DFT results

| Crystal | Space group | measured | Functional | Remark | Result |
|---|---|---|---|---|---|
| TmAu3 | C2/m | - | DFT-PBE | 4f moments left out | magnetic moment per atom 0.0 Bohr magnetons per atom |
| GdNbH8 | C2/c | - | a test of r2SCAN's magnetic order (no splitting calculated) | - | average altermagnetic spin splitting (HSE06) 0.000 eV |
| K2Sr2Co2O7 | P-31m | - | r2SCAN+U | - | ρ_calc 3.81 g/cm3 |
| SeOBr2 | P21 | density = 3.5 g/cm³ (monoclinic) | r2SCAN+D4 | - | ρ_calc 3.71 g/cm3; ΔE vs. competing phases 29 meV/atom |
| hexagonal trisodium phosphide | - | - | DFT-PBE | - | magnetic moment per atom 0.0 Bohr magnetons per atom |
| phosphoryl nitride | C2/m | - | r2SCAN+rVV10 | - | magnetic moment per atom 0.0 Bohr magnetons per atom |
| Ra2YPaO6 | C2/m | - | TASK | - | calculated Eg,dir^TASK − Eg,fund^TASK 0.02 eV |
| Tl5OsO6 | C2/m | - | DFT (r2SCAN) | - | ρ_calc 10.27 g/cm3; ΔE vs. competing phases 1 meV/atom; cohesive energy of the solid 3.86 eV atom⁻¹; DOS at the Fermi level 0.24 per eV per atom |
| Ac3Pt5Si | P-62m | - | DFT (r2SCAN) | - | V/N 24 Å^3/atom |
| Li7AlSi | P3m1 | - | DFT-PBE | - | ΔEf -0.2 eV atom⁻¹ |
| spinel magnesium indium selenide | - | - | r2SCAN+rVV10 | - | ΔEf -0.9 eV atom⁻¹ |
| Re2BeSi3 | I41md | - | DFT (r2SCAN) | - | ρ_calc 10.50 g/cm3; ΔE vs. competing phases -50 meV/atom; cohesive energy of the solid 5.92 eV atom⁻¹ |